Calculated properties

| Compound | Symmetry | System | Theory | Remark | Result |
|---|---|---|---|---|---|
| monoclinic NbO8Sc2Ta | C2 | - | DFT-PBE | doubtful | hole eff. mass (directional harmonic avg.) 2.586 mₑ |
| orthorhombic HfO6Pb2Zr | Pmm2 | - | DFT (r2SCAN) | - | mean atomic volume 14.5 Å^3/atom |
| rhombohedral C3Hf4N | R-3m | S(C) center (site 2 of 2), 1 in 12 | DFT-PBE | doubtful | ΔE_sub 0.18 eV |
| orthorhombic O9Pb3SnTi2 | Cmm2 | neutral V(O) center (next to 2 Ti), 30-atom cell, from the pure elements | DFT-PBE | - | energy of formation 4.67 eV |
| (10-10) hcp palladium surface | P6_3/mmc | 4.8 Å film | DFT-PBE | - | mean nearest-neighbour distance 2.701 Å; film thickness (nucleus to nucleus) 2.357 Å; shortest interatomic distance 2.701 Å |
| (010) monoclinic Ga8LiNa surface | C2/m | 8.4 Å film | DFT-PBEsol | doubtful | DOS near E_F (about ±0.2 eV) 0.287 states/eV per atom |
| stannic oxide | - | slab cut parallel to the (001) plane, about 8 Å thick | PBE+D3(BJ) | - | IP 6.43 eV |
| rhombohedral AlCaInO4 | R3m | - | MACE-MPA-0 (machine-learned potential) | - | formation energy -2.53 eV per atom |
| C49 hafnium disilicide | - | neutral O(i) center, 30-atom cell | WC | - | DOS near E_F (about ±0.4 eV) 0.249 states/eV per atom |
| (010) hexagonal GeSiTi2 surface | P-6m2 | 5.2 Å film | DFT (r2SCAN) | - | DOS near E_F (about ±0.2 eV) 0.728 states/eV per atom |
| WTaS4 | P-6m2 | - | DFT-PBE | - | DOS near E_F (about ±0.4 eV) 0.334 states/eV per atom |
| TiSbSe2Te2 | Pm | - | PBE+D3(BJ) | - | formation energy -0.48 eV per atom |